r2SCAN+rVV10 run on clean W(110) surface, Mo(CO)6 adsorbed on a full inhibitor layer of octylphosphonic acid (bound by OctPO3H2 → PC8H18O3* + ½ H2; 5.4 per nm²), less one molecule per cell,, slab cell with a surface area of 1.48 nm² (remark: not checked against measurements; includes a rearrangement of the surface; the reference layer relaxed to a lower form) finished: molecular adsorption energy, E(surface + molecule) − E(surface) − E(molecule) = -0.54 eV
DD-RSH-CAM run on cubic Dy2O3 (dysprosium oxide) (Ia-3, no. 206), P_Dy defect, Wyckoff 8a site, 6-fold coordinated by O, mean neighbour distance 2.28 Å (remark: a further charge may be stable) finished: max. stable charge state q = 2 e, minimum stable charge state = 0.00 e
r2SCAN ΔSCF run on wurtzite ZnO (P63mc), Sn on Zn's site next to a vacancy of Zn, charge 0, atom: O with 3 Zn at 1.88 to 1.89 Å, 2.1 Å from the defect (remark: such values missed their lab check) finished: ΔEB(O 1s) relative to the perfect crystal = -1.22 eV, initial-state contribution to the O 1s core-level shift relative to the perfect crystal = -1.24 eV, final-state term of the O 1s CLS (referenced to the defect-free bulk) = 0.02 eV
PBEsol ΔSCF on r2SCAN+rVV10 geometries run on alpha-quartz SiO2(0001) bearing 9.7 geminal silanol groups per square nanometer, C atom (bonded to H, O and 2 C) of intact adsorbed AlMe2(OiPr), coverage = 0.70/nm2 (remark: not checked against measurements) finished: C 1s binding energy shift relative to C bonded to H, O and 2 C in gas-phase AlMe2(OiPr) = -0.37 eV